Calculated properties

| compound | case | method | remark | net areal density of Mo atoms added per cycle at 100 °C [atoms/nm²] | net areal density of Mo atoms added per cycle at 200 °C [atoms/nm²] | net areal density of Mo atoms added per cycle at 300 °C [atoms/nm²] |
|---|---|---|---|---|---|---|
| MoO₂(acac)2/CH₃CH(CH₃)OH thermal ALD process for Mo on Mo(110) | doses: 10 Pa for 2 s then 100 Pa for 10 s, with 5 s purges, acac: acetylacetonate | a mean-field microkinetic model on rev-vdW-DF2 (worse than guessing on published processes) | this model missed its lab check; the model has no sink for the precursor's carbon, so any that stays limits growth; no growth of Mo, with solid C favoured; that may be false, as this functional puts deposition too far uphill | 0.00 | 0.00 | 0.00 |